| Formula | Space group | System | Method | Remark | Total magnetic moment per atom [Bohr magnetons per atom] |
|---|---|---|---|---|---|
| Co6BSn2 | P-62m, hexagonal | - | MVS | - | 0.85 |
| CrGa2As2 | Ibam, orthorhombic | constrained to the CrGa2Sb2 lattice | r2SCAN | - | 0.58 |
| Mn8CoNi3Al4 | P-43m, cubic | - | PBEsol | doubtful | 0.41 |
| U3RuRh2Sn3 | P-6 | +0.5% biaxial strain in the (0001) plane | BEEF-vdW | - | 0.68 |
| Cr3Hf2Ta3C8 | P2/m, monoclinic | +4.5% [001] uniaxial strain | HSE06 | - | 0.46 |
| L12 Fe3Ga | - | spin-parallel state | r2SCAN | - | 1.81 |
| FePd6Ni2 | Fmmm, orthorhombic | - | PBEsol | - | 0.73 |
| RePtS3Se | P3m1, trigonal | constrained to the TaPtS3Se lattice | r2SCAN | - | 0.16 |